DFT results

Crystal	Symmetry	System	Functional	Remark	Electron work function [eV]
CoNiSi2Ti2	Pmc2_1, #26	(010) surface, 13.8 Å thick layer	r²SCAN+rVV10	-	3.78
TiNb2Mo	F-43m	(110) surface, 6.8 Å film	r2SCAN	-	4.60
Mo2RuV3	Cmmm, #65	(010) surface, 19.2 Å thick layer	r²SCAN+D3(BJ)-ATM	-	4.57
AuBaMg2Pt	I4mm, #107	(100) surface, 8.7 Å thick layer	vdW-DF3-opt1	-	3.41
ZrNb2Mo2	Cmcm	(001) surface, 9.3 Å film	BEEF-vdW	-	4.60
Al2Ru3W	P4/mmm, #123	(101) surface, 11.4 Å thick layer	PBEsol	-	4.25
Au3SbSn2	C2/c, #15	(010) surface, 8.5 Å thick layer	r2SCAN	-	4.51
AgMoZr6	C2/m, #12	(100) surface, 4.7 Å thick layer	PBEsol	-	3.94
NiPo	P6_3/mmc, #194	(10-10) surface, 3.6 Å thick layer	HSE06	-	4.21
Hf3Se8Ta	-	neutral V_{Se} center (site 4 of 4) in a sheet, cell size N_atoms = 36	PBEsol	-	5.01
Co2MgNb	-	(110) film, thickness ~11 Å, Ag replacing the outermost Mg atoms	HSEsol	-	4.76
Pt3V	Pm-3m, #221	(311) surface, 3.5 Å thick layer	r2SCAN	doubtful	4.93
BNZr2	Cmcm, #63	(100) surface, 8.3 Å thick layer	r²SCAN+rVV10	-	3.70
Ag5MgSr	-	(100) film, film thickness ~7 Å	r2SCAN	-	3.96
CrV4	R-3m, #166	(10-11) surface, 13.8 Å thick layer	r2SCAN	-	3.73
Mo5Nb2Ta	I4/mmm, #139	(100) surface, 6.7 Å thick layer	HSE06	-	4.68
Al2Cu4Zn3	P-3m1, #164	(10-10) surface, 7.2 Å thick layer	HSE06	doubtful: the cells may differ in a second way, such as a distortion that only some of them made, so their differences needn't come from the stated change	4.34
Cu2ScY	P4/mmm, #123	(110) surface, 9.4 Å thick layer	LDA	-	2.79
CoFeSi	P-62m, #189	(10-10) surface, 10.1 Å thick layer	HSE06	doubtful: the run may have ended in a false, metastable or unconverged electronic or spin state	4.32
NbPtSi	Pnma, #62	(001) surface, 14.7 Å thick layer	r2SCAN	-	4.52
CrRh2	I4_1/amd, #141	(001) surface, 5.6 Å thick layer	PBEsol	-	4.86
AlTi2Zn	P4/mmm, #123	(110) surface, 3.9 Å thick layer	HSE06	-	3.88
Mg2Rh	-	(110) film, film thickness ~11 Å	LDA	-	4.23
Co6HfZn5	Cmmm, #65	(010) surface, 12.2 Å thick layer	PBEsol	-	4.77
Fe5Ni	C2/m, #12	(010) surface, 3.6 Å thick layer	PBEsol+SOC	not the ground state	4.08
Co2Fe2NiPt	P-3m1, #164	(10-10) surface, 14.0 Å thick layer	BEEF-vdW	-	4.60
Sc4AsSe4	I4/m	(110) surface, 18.0 Å film	HSE06	-	3.53
GeRu2Ta	-	(100) film, ~8 Å thick, indexed on the ordered crystal's axes, outermost Ru replaced by Os	optB88-vdW	-	4.61
Pd3Pt	P-6m2, #187	(11-20) surface, 8.2 Å thick layer	HSEsol	-	4.93
CrPdAs	Pnma	(010) surface, 7.5 Å film	PBEsol	-	4.67
CsK2OsO4	I-4m2	(100) surface, 16.0 Å film	PBEsol	-	3.13
FeLaSi2	R-3m, #166	(11-20) surface, 7.8 Å thick layer	v2-sregTM	doubtful	3.66